Computed values

Formula	Symmetry	Functional	Remark	Result	expt.
SO2Cl2	Fdd2	r²SCAN+D4	-	net magnetic moment μ 0.0 Bohr magnetons per atom	-
CeCo2Ni2Si	No. 66	r2SCAN	the magnetic order is undecided	net magnetic moment μ 0.0 Bohr magnetons per atom	-
Ca2O30Pb6Sn11	No. 148	r²SCAN+rVV10	-	computed VBM–CBM gap 0.5 eV	-
Fe4O7SrTl	No. 160	r2SCAN	-	formation enthalpy -1.7 eV atom⁻¹	-
GeINaO6	No. 149	HSE06	-	computed smallest valence-to-conduction band separation at the same k-point 4.76 eV	-
As4S4	No. 15	r²SCAN+D4	-	computed VBM–CBM gap 1.9 eV	As4S4 (realgar, P21/c): optical gap = 2.4 eV (photoconductivity)
CoPtO4	Pmn21	r2SCAN	-	average volume per atom 10 Å³/atom	-
B2CoNb	No. 62	r²SCAN+rVV10	-	crystallographic density Dx 7.63 g/cm3; atomization energy per atom 6.71 eV atom⁻¹; electronic DOS g(EF) 0.36 per eV per atom	-
NaAgSe	P4/nmm	HSE06	-	computed VBM–CBM gap 0.9 eV	-
Be3CaO4	No. 40	HSE06	-	computed VBM–CBM gap 5.6 eV	-
GaRe2Ta2	No. 166	r2SCAN	-	bulk modulus B0 246 GPa	-
HfRh2Ru	No. 152	r2SCAN	-	net magnetic moment μ 0.0 Bohr magnetons per atom	-